First-principles data

r2SCAN+U gives CaCu$_2$O$_4$ (calcium copper oxide) (No. 88) a bulk modulus of 132 GPa.
r2SCAN+rVV10 gives ScTa3O9 (P21/m) a bulk modulus of 159 GPa.
HSE06+D3 gives Sc$_{16}$In$_{15}$GaS$_{48}$ (scandium indium gallium sulfide) (No. 1) a volume of 22 Å³/atom.
r2SCAN+rVV10 gives SrO3 (Aea2) a bulk modulus of 69 GPa.
rev-vdW-DF2 gives Bi2MnTe4 (R-3m) a density of 7.38 g/cm³ and an energy above competing phases of 39 meV/atom.
r²SCAN predicts that Na2Mg5(PO4)4 (P-1) has a shear modulus of 56 GPa and a Young's modulus of 138 GPa.
the study of adsorption in HSE06+D4 (starting from r2SCAN's structures) gives a (1 1 1)-oriented surface of beta-MoB (No. 63) an adsorption energy of CO by HSE06+D4 of -1.67 eV.
r²SCAN predicts that ErNiSi$_3$ (erbium nickel silicide) (No. 65) has a formation energy of -0.7 eV/atom.
the study of doping limits (r2SCAN+rVV10, against HSE06's band edges) predicts that Bi$_3$SbTe$_6$ (No. 11) has a n-type doping limit below the conduction-band bottom of 0.09 eV.
r2SCAN+rVV10 predicts that intermetallic Y$_5$Sn$_3$ (No. 193) has a bulk modulus of 68 GPa.
the study of doping limits (r2SCAN, against HSE06's band edges) gives BaSi2-type BaGe$_2$ a n-type doping limit below the conduction-band bottom of -0.561 eV and a p-type doping limit above the valence-band top of -0.30 eV.
r²SCAN gives Ca2GdO3 (P-3m1) a computed band gap of 0.0 eV.
vdW-DF3-opt2 gives HfTe$_3$ (hafnium telluride) (No. 11) a volume of 29 Å³/atom.
r²SCAN predicts that Ca3Rh2 (I4/mmm) (no spin) has a density of 4.53 g/cm³, a cohesive energy of 3.73 eV/atom and a states at Fermi level of 0.45 per eV per atom.
r²SCAN predicts that Sc$_6$Ga$_2$O (scandium gallium oxide) (No. 225) has a density of 4.21 g/cm³, an energy above competing phases of 47 meV/atom, a cohesive energy of 4.68 eV/atom and a states at Fermi level of 0.73 per eV per atom.
r²SCAN gives La17TiSn6O36 (P1) (remark: the magnetic order is undecided) a net magnetic moment of 0.0 μB/atom.
r²SCAN predicts that LaSI (No. 61) has a bulk modulus of 41 GPa.
r2SCAN+rVV10 predicts that SrAl(HAsO$_4$)(AsO$_4$)·2H$_2$O (No. 4) has a density of 3.07 g/cm³, an energy above competing phases of 55 meV/atom and a cohesive energy of 4.51 eV/atom.
r²SCAN gives a (2 0 $\bar{1}$)-oriented surface of Sr$_2$Rh$_2$Sb (strontium rhodium antimonide) (No. 15) a surface energy of 0.9 J/m2.
r2SCAN+U predicts that SrCa$_3$V$_4$O$_{12}$ (strontium calcium vanadium oxide) (No. 6) has a volume of 11 Å³/atom.
r2SCAN+rVV10 gives Tb2In3Pb3 (Pmmm) a bulk modulus of 62 GPa.
r²SCAN gives a (1 1 $\bar{1}$)-oriented surface of LaYO$_2$(O$_2$) (No. 8) a surface energy of 0.8 J/m2.
r²SCAN predicts that Sr$_4$IrO$_6$ (strontium iridium oxide) (No. 167) (remark: the magnetic order is undecided) has a net magnetic moment of 0.1 μB/atom.
r²SCAN gives a (1 0 0)-oriented surface of MgHf$_4$N$_5$ (magnesium hafnium nitride) (No. 87) a surface energy of 2.0 J/m2.
r2SCAN0 predicts that Ba$_9$Ca$_{17}$MgO$_{27}$ (barium calcium magnesium oxide) (No. 156) has a computed band gap of 4.8 eV.
r²SCAN gives the (100) surface of Sc3Al5O12 (Ia-3d) a surface energy of 1.8 J/m2.
r2SCANh predicts that Hf$_2$(CN$_2$)N$_2$ (No. 164) has a net magnetic moment of 0.0 μB/atom.
HSE06 gives CsPb$_2$I$_5$ (cesium lead iodide) (No. 140) a computed band gap of 2.7 eV.
r2SCAN+rVV10, for its lowest face predicts that tausonite (SrTiO$_3$) has a surface energy of 1.46 J/m² and an ionisation energy of the face of 6.37 eV.
r²SCAN gives Ga$_4$SiO$_8$ (No. 12) a density of 5.32 g/cm³, an energy above competing phases of 65 meV/atom and a cohesive energy of 5.22 eV/atom.
optB86b-vdW predicts that Ga$_8$P$_8$TeSe$_{31}$ (No. 1) has a density of 4.22 g/cm³ and an energy above competing phases of 28 meV/atom.
r²SCAN predicts that CdInPS (No. 24) has a volume of 26 Å³/atom.